- O interstitial near the interface of SiO2 and Si0.5Ge0.5(001) strained to Si, 1.0 Å into the Si0.5Ge0.5 from interface 2, bonded to 2 Si at charge 0: TASK (remark: one site in one model; shallow levels aren't counted) stable charge across the gap of Si0.5Ge0.5 0.00 e